Within DFT (r2SCAN), the (111) face of IrBe4Al in F-43m (remark: may be polar) is found to have a surface energy of 2.32 J/m2. The (1-11) surface of Hf3ZrO8 in P1 (another cut) was studied in DFT (r2SCAN) (remark: may be polar), where its surface energy equals 1.64 J/m2. Within r2SCAN+rVV10, the (13-1) surface of Rh2RuS4 in C2/m is found to have a surface energy of 1.08 J/m2. The (110) face of orthorhombic ZnSiN2 in Pna2_1 was studied in r2SCAN+rVV10 (remark: may be polar), where its surface energy equals 2.57 J/m2. Within DFT (r2SCAN), the (0001) face of GaNb3O6 in P6_3/mcm (remark: may be polar) is found to have a surface energy of 0.58 J/m2. The (120) face of Zr3Si in P4_2/n was studied in DFT (r2SCAN), where its surface energy equals 1.86 J/m2. Within DFT (r2SCAN), the (212) face of CsCdIn2As3 in P4_2/mmc (remark: perhaps lowered by a distortion) is found to have a surface energy of 0.36 J/m2. Within DFT (r2SCAN), the (102) face of InP3N6 in I-42d (remark: may be polar) is found to have a surface energy of 2.09 J/m2. The (100) face of PdSe in P4_2/m was studied in DFT (r2SCAN), where its surface energy equals 0.80 J/m2. Within DFT (r2SCAN), the (10-1) face of Li12PtMo5O24 in P1 (remark: may be polar) is found to have a surface energy of 0.44 J/m2. The (10-17) face of Zr4SnB2N2 in R3m was studied in DFT (r2SCAN), where its surface energy equals 1.79 J/m2. The (010) surface of Mg6RhSn10SbO30 in Cm was studied in DFT (r2SCAN), where its surface energy equals 1.01 J/m2. Within r2SCAN+rVV10, the (3-10) face of ZrBr2 in P-1 is found to have a surface energy of 0.21 J/m2. The (331) face of NiZnSb in F-43m (no spin) was studied in DFT (r2SCAN), where its surface energy equals 1.04 J/m2. Within DFT (r2SCAN), the (201) face of Li6Ca3MgP2N8 in Pm is found to have a surface energy of 1.05 J/m2. The (001) surface of BeBi in Pmma was studied in optB86b-vdW, where its surface energy equals 0.28 J/m2. The (10-11) face of Ag3ScSb2S6 in R3 was studied in r2SCAN+rVV10 (remark: may be polar), where its surface energy equals 0.68 J/m2. The (221) face of Sr2InMoO5N in Cmc2_1 was studied in DFT (r2SCAN) (remark: perhaps lowered by a distortion), where its surface energy equals 0.60 J/m2. Within DFT (r2SCAN), the (110) face of Zn2PCl in I-42d is found to have a surface energy of 0.45 J/m2. The (10-1) face of Cs4Pr6OsI13 in C2/m was studied in r2SCAN+rVV10, where its surface energy equals 0.23 J/m2. Within DFT (r2SCAN), the (01-18) face of Ta20N19 in R-3m is found to have a surface energy of 3.12 J/m2. The (10-10) surface of BaSi4O9 in P321 was studied in DFT (r2SCAN), where its surface energy equals 2.96 J/m2. The (210) face of MgRh3Ge2 in Pnma was studied in DFT (r2SCAN), where its surface energy equals 1.30 J/m2. The (100) surface of NaNbS6 in Cc was studied in r2SCAN+rVV10, where its surface energy equals 0.25 J/m2. Within r2SCAN+rVV10, the (101) surface of InAlBi2 in I-42d is found to have a surface energy of 0.57 J/m2. Within r2SCAN+U, the (0001) face of Al3MoO6 in R32 is found to have a surface energy of 1.62 J/m2. Within DFT (r2SCAN), the (010) surface of InAs3O9 in Cc is found to have a surface energy of 1.25 J/m2. Within DFT (r2SCAN), the (0001) face of delta-Pd2Al3 in P-3m1 is found to have a surface energy of 1.61 J/m2. The (101) face of RbIn31 in I4/mmm was studied in DFT (PBEsol), where its surface energy equals 0.36 J/m2. The (112) face of TiNiSi-type MnCoGe was studied in DFT (r2SCAN), where its surface energy equals 1.62 J/m2. The (11-2) face of Ti5O in C2/c was studied in DFT (r2SCAN), where its surface energy equals 2.24 J/m2. Within DFT (r2SCAN), the (10-10) face of Mg3In28CrN32 in P3m1 (no spin) is found to have a surface energy of 1.27 J/m2.